DFT results

[DFT-PBEsol] cubic Ta2O3N (#224): shear modulus = 71 GPa, Young's modulus = 197 GPa
[r²SCAN+rVV10] MgIn2As2Se2S2 (P-3m1): shear modulus = 18 GPa, Young's modulus = 45 GPa
[DFT (r2SCAN)] triclinic In2B3Se3 (#2): shear modulus = 5 GPa, Young's modulus = 13 GPa
[r²SCAN+rVV10] triclinic Sn4Si2Se3S5 (#1): shear modulus = 12 GPa, Young's modulus = 30 GPa
[r²SCAN+rVV10] CsRbCd3Te4 (Ima2): shear modulus = 9 GPa, Young's modulus = 24 GPa
[r²SCAN+U] orthorhombic potassium copper oxide (KCuO2) (#47): shear modulus = 31 GPa, Young's modulus = 81 GPa
[DFT (r2SCAN)] rhombohedral Sc8C3S5 (#166): shear modulus = 93 GPa, Young's modulus = 222 GPa
[DFT (r2SCAN)] Mg3AlHfTi3N8 (R-3m): shear modulus = 172 GPa, Young's modulus = 414 GPa
[r²SCAN+rVV10] tetragonal Be5SiAs2Se4 (#115): shear modulus = 59 GPa, Young's modulus = 143 GPa
[DFT (r2SCAN)] trigonal Mo2CH (#164): shear modulus = 111 GPa, Young's modulus = 292 GPa
[DFT (r2SCAN)] Cu3Ge5P6 (I-43m): shear modulus = 51 GPa, Young's modulus = 125 GPa
[DFT-PBEsol] tetragonal thorium nickel copper silicide (ThNiCuSi2) (#119): shear modulus = 83 GPa, Young's modulus = 211 GPa
[DFT (r2SCAN)] LiZr3TaN6 (C2): shear modulus = 73 GPa, Young's modulus = 194 GPa
[r²SCAN+rVV10] trigonal scandium hafnium selenide (Sc2HfSe6) (#162): shear modulus = 12 GPa, Young's modulus = 31 GPa
[r²SCAN+rVV10] Hg3ZnS4 (P3121): shear modulus = 19 GPa, Young's modulus = 50 GPa
[DFT (r2SCAN)] MoO2F (P4/mmm): shear modulus = 92 GPa, Young's modulus = 236 GPa
[DFT (r2SCAN)] Y3Zn2Al2Ge4As (R3m): shear modulus = 50 GPa, Young's modulus = 124 GPa
[DFT (r2SCAN)] monoclinic gold oxide (AuO) (#14): shear modulus = 28 GPa, Young's modulus = 76 GPa
[DFT (r2SCAN)] orthorhombic thulium manganese gallium germanide (TmMn6GaGe5) (#35): shear modulus = 62 GPa, Young's modulus = 142 GPa
[r²SCAN+rVV10] Cu4Mn13Al11Te32 (P-4): shear modulus = 14 GPa, Young's modulus = 38 GPa
[DFT (r2SCAN)] orthorhombic BeGa2GeN4 (#31): shear modulus = 131 GPa, Young's modulus = 322 GPa
[r²SCAN+U] CaMn2O3 (P-3m1): shear modulus = 67 GPa, Young's modulus = 173 GPa
[DFT (r2SCAN)] cubic Hf2MoRe intermetallic (#225): shear modulus = 50 GPa, Young's modulus = 137 GPa
[DFT (r2SCAN)] tetragonal LaDyNi3P3O (#129): shear modulus = 63 GPa, Young's modulus = 163 GPa